First-principles data

DFT (PBEsol) run on Pb2AlNbO6 in Pmm2 (remark: without LO-TO splitting) finished: highest phonon wavenumber at q = 0 (without LO–TO splitting) = 713 cm⁻¹
PET-MAD-S 1.6+D3(BJ) (machine-learned potential) run on KLiSe in P-6m2 (remark: without LO-TO splitting) finished: highest phonon wavenumber at q = 0 (without LO–TO splitting) = 379 cm⁻¹